Relaxed structures from a DFT study of Cl on Se's site beside a vacancy of Se across the layer in free-standing monolayer 2H-MoSe2

They can include metastable forms and reference structures, such as a clean host or a free molecule. Learned potentials proposed many of the starting structures, and made any amorphous part.

A slab (ClMo36Se70, charge +2, net moment 1 μB), relaxed in r2SCAN+rVV10:
107
Lattice="19.822 0 0 -9.911 17.1663 0 0 0 19" pbc="T T F"
Se 6.569 1.908 7.815
Se 9.91 1.907 7.802
Se 13.255 1.913 7.816
Se 4.927 4.752 7.813
Se 8.251 4.766 7.794
Se 11.573 4.762 7.794
Se 14.89 4.752 7.82
Se -3.286 7.591 7.814
Se -0.003 7.569 7.838
Se 3.287 7.595 7.815
Se 6.602 7.621 7.793
Se 9.909 7.628 7.788
Se 13.223 7.625 7.795
Se -4.96 10.488 7.801
Se -1.65 10.474 7.812
Se 1.653 10.471 7.809
Se 4.954 10.49 7.802
Se 8.261 10.502 7.793
Se 11.563 10.498 7.795
Se -6.63 13.385 7.814
Se -3.317 13.359 7.812
Se -0.002 13.35 7.809
Se 3.319 13.363 7.81
Se 6.633 13.382 7.816
Se 9.909 13.381 7.818
Se -5.009 16.24 7.837
Se -1.666 16.223 7.81
Se 1.67 16.218 7.811
Se 5.007 16.243 7.844
Se 3.177 1.92 7.874
Se 16.648 1.918 7.876
Se 1.599 4.65 7.873
Se -1.599 4.652 7.877
Se -8.333 16.315 7.877
Se 8.335 16.319 7.875
Mo 9.914 5.719 9.449
Mo 8.257 8.587 9.448
Mo 11.561 8.581 9.449
Mo 3.254 0.03 9.525
Mo 6.585 0.004 9.475
Mo 9.914 0.001 9.462
Mo 13.231 0.014 9.477
Mo 16.575 0.031 9.528
Mo 4.925 2.863 9.49
Mo 8.248 2.865 9.457
Mo 11.573 2.859 9.459
Mo 14.902 2.859 9.494
Mo 0.003 5.661 9.525
Mo 3.289 5.693 9.49
Mo 6.595 5.714 9.457
Mo 13.219 5.72 9.46
Mo 16.531 5.694 9.493
Mo -4.946 8.572 9.459
Mo -1.653 8.562 9.476
Mo 1.646 8.56 9.475
Mo 4.955 8.571 9.457
Mo -3.311 11.438 9.462
Mo 0.006 11.436 9.465
Mo 3.305 11.446 9.462
Mo -6.613 11.456 9.458
Mo 6.613 11.45 9.458
Mo 9.912 11.451 9.459
Mo -4.972 14.317 9.475
Mo -1.658 14.313 9.465
Mo 1.656 14.305 9.466
Mo 4.976 14.312 9.477
Mo 8.276 14.337 9.493
Mo 11.545 14.328 9.492
Mo 0 0.114 9.584
Mo -1.554 2.803 9.585
Mo 1.548 2.8 9.579
Se 6.604 1.913 11.129
Se 9.908 1.912 11.115
Se 13.219 1.917 11.134
Se 4.959 4.771 11.139
Se 8.261 4.773 11.112
Se 11.562 4.768 11.114
Se 14.857 4.772 11.139
Se -3.307 7.621 11.134
Se -0.003 7.616 11.145
Se 3.309 7.623 11.129
Se 6.612 7.627 11.112
Se 9.908 7.628 11.107
Se 13.212 7.632 11.113
Se -4.964 10.486 11.116
Se -1.654 10.487 11.121
Se 1.657 10.483 11.124
Se 4.958 10.486 11.113
Se 8.261 10.489 11.114
Se 11.563 10.486 11.113
Se -3.308 13.349 11.122
Se -0.003 13.35 11.121
Se 6.618 13.348 11.132
Se 9.909 13.343 11.139
Se -6.615 13.352 11.133
Se 3.31 13.353 11.125
Se -4.968 16.217 11.147
Se -1.654 16.22 11.123
Se 1.656 16.215 11.124
Se 4.965 16.218 11.143
Cl -0.001 1.907 11.212
Se 3.283 1.933 11.186
Se 16.54 1.931 11.194
Se -1.662 4.74 11.19
Se 1.664 4.735 11.187
Se -8.289 16.217 11.188
Se 8.293 16.219 11.193

A slab (ClMo36Se70, charge +1), relaxed in r2SCAN+rVV10:
107
Lattice="19.822 0 0 -9.911 17.1663 0 0 0 19" pbc="T T F"
Se 6.569 1.91 7.819
Se 9.91 1.907 7.805
Se 13.253 1.91 7.817
Se 4.931 4.754 7.821
Se 8.251 4.764 7.797
Se 11.57 4.764 7.796
Se 14.89 4.754 7.819
Se -3.288 7.594 7.818
Se 0 7.57 7.843
Se 3.288 7.593 7.819
Se 6.6 7.623 7.798
Se 9.911 7.629 7.79
Se 13.221 7.623 7.797
Se -4.957 10.489 7.805
Se -1.651 10.472 7.816
Se 1.651 10.472 7.816
Se 4.956 10.489 7.805
Se 8.26 10.498 7.797
Se 11.562 10.498 7.797
Se -6.63 13.382 7.819
Se -3.318 13.36 7.816
Se 0 13.35 7.814
Se 3.318 13.359 7.815
Se 6.63 13.382 7.818
Se 9.911 13.378 7.82
Se -5.006 16.241 7.843
Se -1.667 16.219 7.815
Se 1.666 16.219 7.814
Se 5.006 16.241 7.842
Se 3.178 1.919 7.877
Se 16.644 1.918 7.875
Se -1.599 4.652 7.876
Se 1.6 4.652 7.877
Se -8.332 16.315 7.877
Se 8.333 16.314 7.877
Mo 9.911 5.721 9.45
Mo 11.563 8.582 9.45
Mo 3.251 0.03 9.526
Mo 6.589 0.009 9.478
Mo 9.911 0.003 9.464
Mo 13.233 0.009 9.476
Mo 16.571 0.03 9.525
Mo 4.923 2.862 9.493
Mo 8.249 2.862 9.46
Mo 11.573 2.862 9.459
Mo 14.899 2.862 9.491
Mo 0 5.66 9.526
Mo 3.289 5.692 9.493
Mo 6.601 5.718 9.461
Mo 13.22 5.718 9.459
Mo 16.533 5.691 9.492
Mo -1.651 8.561 9.478
Mo 1.651 8.561 9.478
Mo 4.952 8.572 9.46
Mo 8.259 8.582 9.45
Mo 14.87 8.572 9.46
Mo -3.308 11.441 9.465
Mo 0 11.436 9.468
Mo 3.307 11.441 9.465
Mo 6.614 11.451 9.46
Mo 9.911 11.45 9.461
Mo 13.208 11.451 9.46
Mo -4.974 14.315 9.478
Mo -1.658 14.308 9.468
Mo 1.658 14.308 9.468
Mo 4.973 14.315 9.477
Mo 8.277 14.332 9.493
Mo 11.544 14.332 9.493
Mo 0 0.115 9.581
Mo -1.552 2.802 9.58
Mo 1.551 2.802 9.581
Se 6.604 1.915 11.131
Se 9.911 1.913 11.114
Se 13.218 1.915 11.13
Se 4.964 4.772 11.138
Se 8.262 4.77 11.113
Se 11.561 4.77 11.112
Se 14.858 4.771 11.136
Se -3.31 7.62 11.131
Se 0 7.616 11.145
Se 3.309 7.621 11.132
Se 6.611 7.629 11.113
Se 9.911 7.628 11.107
Se 13.211 7.628 11.113
Se -4.962 10.486 11.115
Se -1.655 10.484 11.124
Se 1.655 10.484 11.124
Se 4.961 10.486 11.115
Se 8.261 10.486 11.113
Se 11.561 10.486 11.113
Se -6.617 13.349 11.131
Se 6.616 13.35 11.131
Se 9.911 13.341 11.138
Se -3.31 13.35 11.124
Se 0 13.351 11.122
Se 3.31 13.351 11.124
Se -4.966 16.218 11.145
Se -1.654 16.217 11.124
Se 1.655 16.217 11.123
Se 4.966 16.218 11.144
Cl -0.001 1.907 11.21
Se 3.282 1.931 11.188
Se 16.539 1.931 11.187
Se -1.663 4.736 11.187
Se 1.663 4.736 11.188
Se -8.291 16.218 11.188
Se 8.291 16.218 11.187

A slab (ClMo36Se70, charge +1, net moment 2 μB), relaxed in r2SCAN+rVV10:
107
Lattice="19.822 0 0 -9.911 17.1663 0 0 0 19" pbc="T T F"
Se 6.574 1.903 7.803
Se 9.909 1.908 7.795
Se 13.255 1.916 7.814
Se 4.923 4.749 7.805
Se 8.25 4.765 7.787
Se 11.574 4.765 7.792
Se 14.893 4.759 7.823
Se -3.29 7.601 7.817
Se -0.005 7.587 7.83
Se 3.283 7.602 7.802
Se 6.6 7.623 7.787
Se 9.91 7.629 7.784
Se 13.221 7.626 7.794
Se -4.956 10.49 7.799
Se -1.652 10.479 7.806
Se 1.652 10.477 7.804
Se 4.956 10.488 7.794
Se 8.262 10.502 7.792
Se 11.564 10.498 7.794
Se -6.624 13.377 7.818
Se -3.312 13.356 7.806
Se 0 13.351 7.801
Se 3.318 13.362 7.802
Se 6.636 13.383 7.814
Se 9.917 13.379 7.823
Se -4.993 16.229 7.831
Se -1.662 16.218 7.805
Se 1.668 16.219 7.802
Se 4.997 16.236 7.827
Se 3.182 1.904 7.861
Se 16.648 1.937 7.891
Se -1.608 4.686 7.857
Se 1.589 4.661 7.862
Se -8.304 16.291 7.856
Se 8.352 16.312 7.894
Mo 8.244 2.863 9.45
Mo 6.592 5.713 9.446
Mo 9.91 5.719 9.442
Mo 4.95 8.568 9.449
Mo 8.256 8.584 9.442
Mo 11.561 8.582 9.447
Mo 3.269 0.01 9.517
Mo 6.591 0.005 9.469
Mo 9.914 0.002 9.454
Mo 13.23 0.01 9.468
Mo 16.55 0.02 9.51
Mo 1.531 2.787 9.539
Mo 4.929 2.853 9.474
Mo 11.568 2.861 9.453
Mo 14.899 2.865 9.494
Mo -3.289 5.705 9.496
Mo -0.009 5.684 9.516
Mo 3.284 5.702 9.474
Mo 13.219 5.723 9.459
Mo -4.953 8.579 9.457
Mo -1.65 8.574 9.471
Mo 1.648 8.566 9.468
Mo -6.609 11.448 9.457
Mo -3.306 11.442 9.459
Mo 0.002 11.44 9.459
Mo 3.308 11.445 9.453
Mo 6.61 11.448 9.452
Mo 9.914 11.448 9.458
Mo -8.265 14.326 9.496
Mo -4.961 14.31 9.472
Mo -1.654 14.308 9.459
Mo 1.656 14.307 9.456
Mo 4.972 14.313 9.468
Mo 8.28 14.332 9.493
Mo 0.076 0.05 9.605
Mo -1.575 2.896 9.605
Se 6.601 1.913 11.122
Se 9.906 1.912 11.106
Se 13.214 1.915 11.124
Se 4.95 4.765 11.12
Se 8.254 4.771 11.101
Se 11.558 4.769 11.107
Se 14.857 4.777 11.138
Se -3.31 7.636 11.128
Se 0.001 7.629 11.139
Se 3.305 7.62 11.121
Se 6.607 7.624 11.101
Se 9.906 7.627 11.1
Se 13.209 7.633 11.111
Se -4.958 10.488 11.114
Se -1.652 10.493 11.119
Se 1.658 10.489 11.113
Se 4.958 10.483 11.105
Se 8.258 10.486 11.107
Se 11.563 10.484 11.111
Se -6.604 13.342 11.128
Se -3.301 13.349 11.12
Se 6.615 13.348 11.123
Se 9.914 13.339 11.138
Se 0.002 13.352 11.114
Se 3.308 13.352 11.113
Se -4.953 16.212 11.14
Se -1.65 16.217 11.114
Se 1.655 16.216 11.114
Se 4.959 16.214 11.136
Cl -0.014 1.901 11.183
Se 3.273 1.927 11.161
Se 16.523 1.915 11.186
Se 1.654 4.731 11.159
Se -1.666 4.79 11.214
Se -8.245 16.189 11.216
Se 8.271 16.216 11.185

A slab (ClMo36Se70, net moment 1 μB), relaxed in r2SCAN+rVV10:
107
Lattice="19.822 0 0 -9.911 17.1663 0 0 0 19" pbc="T T F"
Se 6.564 1.906 7.811
Se 9.911 1.908 7.797
Se 13.258 1.913 7.817
Se 4.92 4.747 7.81
Se 8.248 4.762 7.789
Se 11.573 4.765 7.795
Se 14.895 4.757 7.828
Se -3.289 7.599 7.821
Se -0.002 7.583 7.838
Se 3.281 7.591 7.81
Se 6.597 7.622 7.789
Se 9.911 7.629 7.787
Se 13.223 7.625 7.798
Se -4.954 10.491 7.804
Se -1.65 10.477 7.81
Se 1.651 10.477 7.806
Se 4.957 10.49 7.797
Se 8.262 10.501 7.794
Se 11.564 10.5 7.797
Se -6.625 13.379 7.821
Se -3.314 13.358 7.811
Se 0.002 13.352 7.804
Se 3.32 13.362 7.805
Se 6.635 13.386 7.816
Se 9.916 13.383 7.826
Se -4.994 16.232 7.838
Se -1.662 16.218 7.806
Se 1.669 16.221 7.806
Se 5.005 16.241 7.833
Se 3.166 1.902 7.869
Se 16.654 1.938 7.897
Se 1.58 4.647 7.872
Se -1.603 4.68 7.869
Se -8.307 16.299 7.866
Se 8.356 16.317 7.898
Mo 6.595 5.714 9.449
Mo 9.908 5.719 9.443
Mo 4.948 8.571 9.449
Mo 8.256 8.581 9.443
Mo 11.563 8.583 9.448
Mo 3.271 0.011 9.525
Mo 6.596 0.003 9.471
Mo 9.913 0.002 9.455
Mo 13.232 0.007 9.471
Mo 16.556 0.022 9.519
Mo 4.916 2.857 9.484
Mo 8.245 2.859 9.45
Mo 11.571 2.861 9.454
Mo 14.894 2.867 9.499
Mo -3.288 5.706 9.501
Mo -0.006 5.685 9.524
Mo 3.282 5.688 9.483
Mo 13.22 5.721 9.461
Mo -4.952 8.578 9.46
Mo -1.65 8.572 9.476
Mo 1.65 8.569 9.47
Mo -6.61 11.449 9.46
Mo -3.303 11.444 9.462
Mo 0.002 11.441 9.46
Mo 3.307 11.444 9.454
Mo 9.914 11.449 9.46
Mo 6.612 11.452 9.453
Mo -8.265 14.328 9.5
Mo -4.963 14.311 9.477
Mo -1.653 14.307 9.461
Mo 1.659 14.309 9.458
Mo 4.971 14.317 9.47
Mo 8.279 14.326 9.498
Mo 0.069 0.076 9.607
Mo 1.523 2.779 9.565
Mo -1.561 2.878 9.611
Se 6.599 1.913 11.12
Se 9.908 1.912 11.105
Se 13.213 1.912 11.127
Se 4.955 4.767 11.125
Se 8.255 4.768 11.102
Se 11.556 4.769 11.107
Se 14.856 4.776 11.141
Se -3.31 7.636 11.132
Se 0.004 7.632 11.143
Se 3.305 7.618 11.12
Se 6.605 7.625 11.101
Se 9.906 7.627 11.099
Se 13.209 7.632 11.112
Se -4.957 10.489 11.114
Se -1.65 10.493 11.121
Se 1.658 10.49 11.115
Se 4.959 10.485 11.104
Se 8.257 10.485 11.106
Se 11.562 10.485 11.111
Se -6.605 13.343 11.132
Se 6.613 13.348 11.126
Se 9.913 13.339 11.139
Se -3.3 13.35 11.121
Se 0.005 13.353 11.113
Se 3.309 13.351 11.114
Se -4.949 16.213 11.145
Se -1.648 16.216 11.116
Se 1.655 16.216 11.114
Se 4.963 16.216 11.139
Cl -0.021 1.897 11.206
Se 3.274 1.925 11.174
Se 16.524 1.919 11.189
Se 1.653 4.73 11.171
Se -1.664 4.784 11.213
Se -8.252 16.195 11.212
Se 8.277 16.214 11.185

A slab (ClMo36Se70, net moment 3 μB), relaxed in r2SCAN+rVV10:
107
Lattice="19.822 0 0 -9.911 17.1663 0 0 0 19" pbc="T T F"
Se 6.582 1.91 7.818
Se 9.911 1.908 7.803
Se 13.24 1.91 7.818
Se 4.934 4.755 7.834
Se 8.252 4.766 7.802
Se 11.57 4.766 7.801
Se 14.888 4.756 7.833
Se -3.294 7.606 7.817
Se 0 7.596 7.832
Se 3.294 7.605 7.817
Se 6.602 7.623 7.801
Se 9.911 7.629 7.797
Se 13.22 7.623 7.801
Se -4.957 10.489 7.802
Se -1.652 10.48 7.803
Se 1.652 10.48 7.803
Se 4.957 10.489 7.802
Se 8.262 10.498 7.802
Se 11.561 10.498 7.801
Se -6.623 13.372 7.818
Se -3.312 13.356 7.803
Se 0 13.351 7.8
Se 3.313 13.356 7.804
Se 6.623 13.372 7.818
Se 9.911 13.377 7.834
Se -4.983 16.228 7.832
Se -1.66 16.217 7.804
Se 1.661 16.217 7.804
Se 4.984 16.228 7.833
Se 3.224 1.919 7.866
Se 16.598 1.919 7.865
Se -1.623 4.692 7.865
Se 1.623 4.692 7.865
Se -8.31 16.276 7.865
Se 8.312 16.277 7.868
Mo 3.281 0.013 9.51
Mo 6.604 0.003 9.472
Mo 9.911 -0.001 9.457
Mo 13.219 0.002 9.472
Mo 16.542 0.014 9.51
Mo 4.941 2.852 9.497
Mo 8.255 2.861 9.46
Mo 11.567 2.862 9.46
Mo 14.882 2.853 9.496
Mo -3.289 5.714 9.496
Mo 0 5.694 9.508
Mo 3.289 5.713 9.496
Mo 6.605 5.72 9.466
Mo 9.911 5.721 9.454
Mo 13.217 5.72 9.465
Mo -4.954 8.579 9.46
Mo -1.653 8.578 9.471
Mo 1.653 8.578 9.471
Mo 4.954 8.578 9.46
Mo 8.258 8.583 9.454
Mo 11.564 8.583 9.454
Mo -6.61 11.447 9.46
Mo -3.304 11.444 9.457
Mo 0 11.441 9.456
Mo 3.304 11.443 9.457
Mo 6.61 11.447 9.46
Mo 9.912 11.447 9.465
Mo -8.259 14.323 9.497
Mo -4.96 14.306 9.471
Mo -1.654 14.306 9.457
Mo 1.654 14.306 9.457
Mo 4.961 14.306 9.472
Mo 8.26 14.322 9.497
Mo 1.668 2.87 9.593
Mo 18.155 2.869 9.592
Mo 9.913 17.149 9.594
Cl 0 1.91 11.076
Se 6.618 1.907 11.131
Se 9.912 1.907 11.113
Se 13.204 1.907 11.13
Se 4.962 4.772 11.138
Se 8.263 4.769 11.116
Se 11.56 4.769 11.116
Se 14.86 4.773 11.138
Se -3.309 7.639 11.13
Se 0 7.634 11.133
Se 3.309 7.638 11.131
Se 6.61 7.631 11.116
Se 9.911 7.629 11.109
Se 13.213 7.632 11.115
Se -4.955 10.49 11.113
Se -1.652 10.494 11.117
Se 1.652 10.494 11.117
Se 4.956 10.49 11.113
Se 8.259 10.487 11.116
Se 11.564 10.487 11.116
Se -6.602 13.342 11.131
Se -3.3 13.348 11.117
Se 3.301 13.348 11.117
Se 6.602 13.342 11.131
Se 9.911 13.343 11.138
Se 0 13.351 11.111
Se -4.95 16.209 11.135
Se -1.648 16.21 11.117
Se 1.649 16.21 11.117
Se 4.951 16.209 11.134
Se 3.331 1.9 11.202
Se 16.491 1.901 11.202
Se -1.659 4.795 11.201
Se 1.659 4.795 11.201
Se -8.238 16.192 11.203
Se 8.24 16.193 11.202

A slab (ClMo36Se70, charge +1), relaxed in HSE06:
107
Lattice="19.6876 0 0 -9.8438 17.05 0 0 0 19" pbc="T T F"
Se 6.525 1.897 7.83
Se 9.844 1.894 7.816
Se 13.164 1.897 7.83
Se 4.897 4.721 7.83
Se 8.195 4.731 7.807
Se 11.493 4.732 7.807
Se 14.79 4.722 7.83
Se -3.265 7.542 7.83
Se 3.265 7.541 7.83
Se 6.555 7.571 7.807
Se 9.844 7.577 7.8
Se 13.132 7.572 7.807
Se -4.923 10.418 7.816
Se -1.64 10.401 7.826
Se 1.64 10.402 7.826
Se 4.922 10.418 7.816
Se 8.204 10.428 7.808
Se 11.484 10.428 7.807
Se -6.585 13.292 7.83
Se -3.295 13.269 7.826
Se 0 13.26 7.824
Se 3.295 13.269 7.826
Se 6.585 13.292 7.83
Se 9.844 13.289 7.83
Se -1.655 16.109 7.826
Se 1.656 16.109 7.826
Se 3.157 1.905 7.89
Se 16.532 1.905 7.891
Se -1.588 4.621 7.89
Se 1.587 4.62 7.891
Se 0 7.518 7.855
Se -4.972 16.131 7.855
Se 4.972 16.131 7.856
Se -8.276 16.205 7.891
Se 8.275 16.205 7.891
Mo 3.23 0.029 9.533
Mo 6.545 0.009 9.482
Mo 9.844 0.003 9.468
Mo 13.144 0.009 9.482
Mo 16.457 0.029 9.533
Mo 4.89 2.843 9.497
Mo 8.193 2.843 9.463
Mo 11.495 2.843 9.463
Mo 14.799 2.844 9.497
Mo 0 5.623 9.533
Mo 3.267 5.652 9.497
Mo 6.556 5.679 9.463
Mo 9.844 5.682 9.453
Mo 13.131 5.679 9.463
Mo 16.42 5.653 9.497
Mo -1.64 8.503 9.482
Mo 1.64 8.504 9.482
Mo 4.918 8.514 9.463
Mo 8.202 8.524 9.453
Mo 11.485 8.525 9.453
Mo 14.769 8.514 9.463
Mo -3.285 11.364 9.468
Mo 0 11.359 9.472
Mo 3.284 11.363 9.468
Mo 6.569 11.374 9.463
Mo 9.844 11.373 9.464
Mo 13.118 11.374 9.463
Mo -4.939 14.218 9.482
Mo -1.647 14.211 9.472
Mo 1.647 14.211 9.472
Mo 4.939 14.218 9.483
Mo 8.222 14.235 9.497
Mo 11.466 14.235 9.497
Mo 0 0.113 9.59
Mo -1.541 2.784 9.589
Mo 1.542 2.783 9.59
Se 6.561 1.902 11.128
Se 9.844 1.9 11.111
Se 13.128 1.903 11.128
Se 4.931 4.74 11.134
Se 8.206 4.739 11.109
Se 11.482 4.739 11.109
Se 14.756 4.741 11.134
Se -3.288 7.57 11.128
Se 0 7.567 11.143
Se 3.287 7.569 11.128
Se 6.567 7.577 11.109
Se 9.844 7.577 11.102
Se 13.121 7.578 11.109
Se -4.928 10.415 11.111
Se -1.644 10.414 11.121
Se 1.644 10.414 11.121
Se 4.928 10.415 11.111
Se 8.205 10.415 11.109
Se 11.483 10.415 11.109
Se -6.571 13.258 11.128
Se -3.286 13.259 11.121
Se 0 13.26 11.118
Se 3.286 13.259 11.121
Se 6.572 13.258 11.128
Se 9.844 13.25 11.134
Se -4.93 16.106 11.143
Se -1.642 16.107 11.121
Se 1.643 16.107 11.121
Se 4.93 16.106 11.144
Cl 0 1.893 11.2
Se 3.263 1.919 11.187
Se 16.426 1.92 11.186
Se -1.654 4.705 11.186
Se 1.653 4.705 11.186
Se -8.235 16.106 11.186
Se 8.235 16.105 11.187

A slab (ClMo36Se70, net moment 1 μB), relaxed in HSE06:
107
Lattice="19.6876 0 0 -9.8438 17.05 0 0 0 19" pbc="T T F"
Se 6.521 1.895 7.819
Se 9.843 1.896 7.805
Se 13.165 1.901 7.822
Se 4.89 4.717 7.819
Se 8.193 4.731 7.798
Se 11.495 4.734 7.802
Se 14.794 4.725 7.833
Se -3.266 7.548 7.827
Se 0 7.535 7.845
Se 3.261 7.541 7.819
Se 6.553 7.571 7.798
Se 9.844 7.578 7.794
Se 13.134 7.574 7.804
Se -4.921 10.42 7.809
Se -1.639 10.406 7.816
Se 1.64 10.406 7.813
Se 4.923 10.418 7.804
Se 8.206 10.429 7.802
Se 11.486 10.429 7.803
Se -6.58 13.289 7.827
Se -3.291 13.268 7.816
Se 0.001 13.261 7.81
Se 3.296 13.27 7.811
Se 6.589 13.293 7.822
Se 9.848 13.291 7.833
Se -4.958 16.123 7.845
Se -1.652 16.108 7.813
Se 1.656 16.11 7.811
Se 4.966 16.128 7.837
Se 3.15 1.892 7.88
Se 16.534 1.924 7.903
Se 1.574 4.621 7.881
Se -1.591 4.652 7.874
Se -8.249 16.188 7.873
Se 8.295 16.199 7.904
Mo 9.842 5.682 9.444
Mo 8.201 8.523 9.444
Mo 11.485 8.525 9.447
Mo 3.252 0.013 9.524
Mo 6.552 0.004 9.471
Mo 9.845 0.002 9.455
Mo 13.14 0.006 9.469
Mo 16.438 0.018 9.516
Mo 4.885 2.841 9.485
Mo 8.191 2.841 9.451
Mo 11.492 2.842 9.454
Mo 14.79 2.848 9.497
Mo -0.002 5.65 9.524
Mo -3.265 5.668 9.498
Mo 3.263 5.651 9.485
Mo 6.552 5.677 9.452
Mo 13.131 5.683 9.459
Mo -4.918 8.52 9.458
Mo -1.639 8.515 9.475
Mo 1.639 8.513 9.471
Mo 4.916 8.514 9.451
Mo -6.564 11.371 9.458
Mo -3.281 11.367 9.46
Mo 0.002 11.364 9.459
Mo 3.284 11.366 9.454
Mo 6.567 11.373 9.453
Mo 9.847 11.371 9.459
Mo -8.208 14.23 9.498
Mo -4.929 14.214 9.476
Mo -1.642 14.211 9.46
Mo 1.646 14.211 9.456
Mo 4.935 14.218 9.469
Mo 8.221 14.226 9.497
Mo 0.061 0.062 9.61
Mo 1.524 2.771 9.572
Mo -1.558 2.861 9.61
Se 6.556 1.901 11.115
Se 9.841 1.899 11.098
Se 13.122 1.899 11.119
Se 4.924 4.737 11.12
Se 8.201 4.737 11.096
Se 11.479 4.738 11.099
Se 14.756 4.744 11.131
Se -3.288 7.584 11.124
Se 0.004 7.584 11.136
Se 3.284 7.569 11.114
Se 6.562 7.575 11.096
Se 9.841 7.576 11.093
Se 13.121 7.58 11.103
Se -4.923 10.418 11.106
Se -1.639 10.422 11.112
Se 1.646 10.421 11.109
Se 4.925 10.414 11.098
Se 8.202 10.414 11.099
Se 11.485 10.414 11.103
Se 9.846 13.249 11.13
Se -6.56 13.252 11.123
Se -3.277 13.26 11.113
Se 0.004 13.263 11.105
Se 3.285 13.26 11.106
Se 6.565 13.256 11.119
Se -4.913 16.102 11.137
Se -1.636 16.106 11.109
Se 1.643 16.106 11.106
Se 4.925 16.104 11.13
Cl -0.02 1.883 11.182
Se 3.257 1.911 11.17
Se 16.406 1.901 11.181
Se 1.644 4.705 11.169
Se -1.652 4.756 11.206
Se -8.191 16.083 11.206
Se 8.211 16.099 11.18

A slab (ClMo36Se70, charge -1, net moment 2 μB), relaxed in r2SCAN+rVV10:
107
Lattice="19.822 0 0 -9.911 17.1663 0 0 0 19" pbc="T T F"
Se 6.566 1.907 7.823
Se 9.912 1.905 7.803
Se 13.257 1.907 7.824
Se 4.92 4.747 7.834
Se 14.902 4.747 7.834
Se 8.247 4.761 7.799
Se 11.575 4.762 7.799
Se -3.283 7.592 7.822
Se 0.001 7.587 7.841
Se 3.284 7.592 7.823
Se 6.597 7.621 7.799
Se 9.911 7.629 7.791
Se 13.226 7.621 7.799
Se -4.954 10.49 7.802
Se -1.65 10.477 7.807
Se 1.651 10.477 7.808
Se 4.955 10.491 7.803
Se 8.261 10.504 7.8
Se 11.562 10.504 7.799
Se -6.629 13.387 7.824
Se -3.313 13.358 7.808
Se 0.001 13.351 7.803
Se 3.315 13.359 7.809
Se 6.63 13.388 7.825
Se 9.911 13.393 7.836
Se -4.99 16.232 7.842
Se -1.663 16.217 7.808
Se 1.665 16.217 7.809
Se 4.993 16.233 7.844
Se 3.181 1.913 7.891
Se 16.641 1.914 7.892
Se -1.597 4.657 7.89
Se 1.597 4.657 7.891
Se -8.326 16.315 7.892
Se 8.328 16.316 7.895
Mo 9.911 5.719 9.448
Mo 8.257 8.584 9.448
Mo 11.565 8.584 9.448
Mo 3.288 0.009 9.532
Mo 6.601 -0.002 9.477
Mo 13.222 -0.001 9.478
Mo 16.536 0.011 9.533
Mo 4.929 2.856 9.505
Mo 8.251 2.857 9.458
Mo 11.571 2.858 9.459
Mo 14.893 2.856 9.506
Mo -3.287 5.701 9.505
Mo 0 5.701 9.53
Mo 3.287 5.701 9.505
Mo 6.599 5.716 9.463
Mo 13.223 5.717 9.463
Mo -4.949 8.576 9.458
Mo -1.648 8.576 9.476
Mo 1.649 8.576 9.476
Mo 4.949 8.577 9.458
Mo -3.302 11.444 9.458
Mo 0 11.442 9.459
Mo 3.303 11.444 9.458
Mo -6.609 11.452 9.458
Mo 6.609 11.452 9.459
Mo 9.912 11.453 9.463
Mo -8.268 14.331 9.506
Mo -4.958 14.31 9.477
Mo -1.653 14.305 9.46
Mo 1.654 14.305 9.46
Mo 4.959 14.311 9.478
Mo 8.269 14.33 9.507
Mo 0.001 17.164 9.459
Mo 0.003 0.069 9.622
Mo -1.592 2.826 9.619
Mo 1.592 2.824 9.619
Se 6.612 1.907 11.132
Se 9.911 1.907 11.111
Se 13.21 1.907 11.133
Se 4.961 4.771 11.142
Se 8.261 4.767 11.109
Se 11.561 4.768 11.11
Se 14.861 4.772 11.142
Se -3.306 7.633 11.131
Se 0 7.64 11.148
Se 3.307 7.632 11.132
Se 6.609 7.63 11.109
Se 9.911 7.629 11.101
Se 13.214 7.631 11.109
Se -4.956 10.489 11.11
Se -1.652 10.494 11.119
Se 1.653 10.494 11.119
Se 4.956 10.489 11.111
Se 8.259 10.488 11.11
Se 11.565 10.488 11.11
Se -6.605 13.346 11.132
Se -3.299 13.347 11.119
Se 3.3 13.347 11.12
Se 6.606 13.346 11.133
Se 9.912 13.344 11.143
Se 0 13.35 11.114
Se -1.646 16.209 11.119
Se 1.647 16.21 11.12
Cl 0 1.909 11.205
Se 3.312 1.905 11.207
Se 16.51 1.906 11.209
Se -1.655 4.776 11.206
Se 1.655 4.776 11.206
Se -8.251 16.205 11.209
Se -4.943 16.205 11.15
Se 4.945 16.206 11.15
Se 8.255 16.206 11.209
